First-principles data

| Crystal | Symmetry | Case | Method | Remark | Magnetic moment [μ_B/atom] | experiment |
|---|---|---|---|---|---|---|
| W2VSnS8 | Imm2 | -2.25% biaxial strain in the (010) plane | HSE12s | - | 0.13 | - |
| Fe<sub>3</sub>Pt<sub>2</sub>PdNi<sub>6</sub> | Pmm2 | at a pressure of 7.5 GPa | r2SCAN-L | - | 1.17 | - |
| LaMnGe | Pmmn | AFM ↑↑↓↓ | DFT (LDA) | - | 0.00 | - |
| MnS<sub>2</sub> | P6<sub>3</sub>mc | AFM ↑↑↓↓ | MS-PBEl | - | 0.00 | - |
| EuAuP | I-4m2 | - | hybrid DFT (HSE06) | - | 2.33 | - |
| FeAu | Pm-3m | - | DFT (LDA) | not the ground state | 1.46 | - |
| MnIn<sub>12</sub> | Im-3 | at a pressure of 1 GPa | vdW-DF-cx | - | 0.27 | - |
| Co<sub>3</sub>Cu<sub>5</sub> | P4/mmm | - | DFT (LDA) | - | 0.57 | - |
| FeNiCo16 | C2/m | - | DFT (PBEsol) | - | 1.61 | - |
| CrAs | I4<sub>1</sub>md | - | hybrid DFT (HSE06) | - | 1.51 | CrAs (zincblende, F-43m): saturation moment per atom = 1.5 μB (film, 300 K, epitaxial on GaAs(001), field in plane, SQUID magnetometry) |
| Co<sub>7</sub>Au<sub>2</sub> | P-31m | fixed Pd<sub>7</sub>Au<sub>2</sub> cell | DFT (LDA) | - | 1.39 | - |
| C8H5NiS5 | P21 | at 3 GPa | r2SCAN+rVV10 | - | 0.05 | - |
| Co<sub>3</sub>Au<sub>3</sub>Sn<sub>2</sub> | Pm | - | HSE12s | - | 0.00 | - |
| MnPSe<sub>4</sub> | C2/m | - | r2SCAN+rVV10 | - | 0.40 | - |
| MgPbMn2Te4 | R3m | - | DFT (r2SCAN) | not the ground state | 1.25 | - |
| CoNi | Pm-3m | - | hybrid DFT (HSE06) | - | 1.39 | Co0.5Ni0.5 (alloy, Fm-3m): saturation moment per atom = 1.14 μB |